r²SCAN+rVV10 predicts that the band of the antisymmetric deformation of CH3 bonded to Si (4 modes per cell) at the reacting site after the step O-H* + SiMe3(OEt) → O-SiMe2(OEt)* + CH4 on amorphous SiO₂ with a surface OH density of 4.1 nm⁻² (simulation cell of 1.5 nm²) (remark: not checked against measurements; one small patch, and a learned potential made the glass; the product may have lower forms) has an infrared band strength per cell for out-of-plane polarisation of 6.4 km/mol.